Simulation summary

Compound & Space group & Theory & Volumetric mass density [g cm⁻³] & Average nearest-neighbor distance ⟨d$_{NN}$⟩ [angstrom] & Unit cell dimension a [angstrom] & Cell parameter along the c axis [angstrom] & Average distance from the Cu site to its 3 nearest neighbors [angstrom] \\
\hline
Cu1 La1 P1 & P6$_3$/mmc & DFT-r2SCAN & 6.455 & 2.601 & 4.022 & 8.574 & 2.322 \\